Q: What does DFT-PBEsol give for U2PtC2 in I4/mmm?
A: The mean density of states in a window of roughly ±0.4 eV centred on EF is 1.761 states/eV per atom, the spin polarization P close to the Fermi level is 54.10 % and the largest on-site spin moment is 0.875 μB.

Q: What does DFT-HSE06 give for neutral Ru(Al) (11-fold site) in Al5RuTi in P4/mmm, No. 123 (28 atoms per supercell)?
A: The mean density of states in a window of roughly ±0.4 eV centred on EF is 0.359 states/eV per atom.